Simulation summary

ruthenium metal (P6_3/mmc, no. 194), self-supporting film (orientation (0001), thickness 2.99 nm), 14 atomic layers, with 7.9 F atoms/nm² adsorbed in an ordered layer on the top face, 300 K, current along [11-20], by projection on atomic spheres
functional: r2SCAN meta-GGA
proportion of the total ballistic conductance G_bal in the fluorine adlayer: 0.4 %
relative contribution of atomic layer 1 from the top to the ballistic conductance: 8.5 %
relative contribution of atomic layer 2 from the top to the ballistic conductance: 5.4 %
relative contribution of atomic layer 3 from the top to the ballistic conductance: 6.7 %
relative contribution of atomic layer 4 from the top to the ballistic conductance: 7.0 %
relative contribution of atomic layer 5 from the top to the ballistic conductance: 6.8 %

CoSi (P213), free-standing 1.1 nm thick (100) film, 20 atomic layers, both faces Co/Si-terminated and cut 0.87 Å above the next Co/Si layer, with 5.2 N atoms/nm² adsorbed in an ordered layer on the top face, 300 K, current along the more conductive in-plane <100> axis, by projection on atomic spheres
functional: r2SCAN meta-GGA
remark: magnetic here, unlike the bulk, perhaps spuriously; functionals differ widely on its moments; the adsorbed layer is unstable against desorbing as molecules
fraction of the ballistic conductance carried by layer 18 from the top (Si): 2.0 %
fraction of the ballistic conductance carried by layer 19 from the top (Si): 1.7 %
fraction of the ballistic conductance carried by layer 20 from the top (Co): 9.1 %

niobium disilicide (P6_222, no. 180), self-supporting film (orientation (10-11), thickness 1.13 nm), 29 atomic layers, both faces Si-terminated and cut 0.67 Å above the next Si layer, 300 K, current along [1-210], by projection on atomic spheres
functional: r2SCAN meta-GGA
remark: partly reconstructed from the ideal cut
fraction of the ballistic conductance carried by layer 25 from the top (Nb): 9.9 %
fraction of the ballistic conductance carried by layer 26 from the top (Si): 0.7 %
fraction of the ballistic conductance carried by layer 27 from the top (Si): 1.1 %
fraction of the ballistic conductance carried by layer 28 from the top (Si): 2.3 %
fraction of the ballistic conductance carried by layer 29 from the top (Si): 1.1 %

osmium monosilicide (Pm-3m, no. 221), self-supporting film (orientation (111), thickness 2.97 nm), 35 atomic layers, both faces Si-terminated, 300 K, current along [10-1], by projection on atomic spheres
functional: r2SCAN meta-GGA
fraction of the ballistic conductance carried by layer 7 from the top (Si): 1.6 %
fraction of the ballistic conductance carried by layer 8 from the top (Os): 4.1 %
fraction of the ballistic conductance carried by layer 9 from the top (Si): 1.4 %
fraction of the ballistic conductance carried by layer 10 from the top (Os): 4.1 %
fraction of the ballistic conductance carried by layer 11 from the top (Si): 1.3 %
fraction of the ballistic conductance carried by layer 12 from the top (Os): 3.8 %